DFT results

Task: estimate the r2SCAN result for Al₂Fe₃Mn (P3̄m1, no. 164).
Answer: theoretical energy gap 0.00 eV

Task: estimate the PBEsol result for BeMg3S2Se2 (R3m).
Answer: theoretical minimum direct band gap 2.622 eV